We ran PBEsol+U+V on Co$_{3}$P$_{2}$O$_{10}$H$_{2}$ (space group P-1) (element: Co) and found that its average linear-response Hubbard U is 8.33 eV, its mean linear-response V (metal–ligand) is 1.16 eV and its d-orbital contribution to the valence band maximum from PBEsol+U+V is 8 %.
When BiCuO3 (space group R3c) (element: Cu) is calculated with PBEsol+U+V, the average linear-response Hubbard U is 9.63 eV, the mean linear-response V (metal–ligand) is 1.20 eV and the d-orbital contribution to the valence band maximum from PBEsol+U+V is 4 %.